Calculated properties

crystal & symmetry & system & functional & remark & electron effective mass m* [m_0] \\
\hline
CdHgZnS$_{3}$ (cadmium mercury zinc sulfide) & Imm2 & +2.25% shear strain between [001] and [100] & DFT (PBE) & - & 0.08 \\
neodymium oxybromide & Cmme & - & DFT (PBEsol) & doubtful: the gap is so narrow that the bands may be inverted & 4.90 \\
SnCdHgSe$_{3}$ (tin cadmium mercury selenide) & P3m1 & - & DFT (PBEsol) & doubtful: the gap is so narrow that the bands may be inverted & 0.15 \\
ScGaO3 & P63/mmc & - & DFT (PBE) & - & 0.36 \\
Sr2H3I & P-3m1 & - & DFT (PBE) & - & 0.58 \\
GeSi3O8 & C2/m & - & DFT (PBE) & - & 0.43 \\
CaPbTi$_{2}$O$_{6}$ (calcium lead titanium oxide) & P4/mmm & - & DFT (PBE) & doubtful: the result may have an error that comes from the set-up or the analysis & 0.63 \\
sodium sulfide & P6$_{3}$/mmc & at 2 GPa & DFT (PBE) & - & 0.24 \\